Simulation summary

- Ca1 Mn1 O3 (Pnma), (100) surface plane, 5.4 Å film: LDA (remark: not the ground state) electron affinity 4.8 eV
- Ge2SSe, neutral Se vacancy in a sheet, 32-atom cell: revPBE (remark: doubtful) electron affinity 3.5 eV
- Na3LiS4 (P-6m2), (11-20) surface, 6.5 Å film: vdW-DF electron affinity 2.7 eV
- ordered Ga₀.₇₅Al₀.₂₅As (Cm), (010) surface plane, 6.1 Å film: HSE06@PBE electron affinity 4.6 eV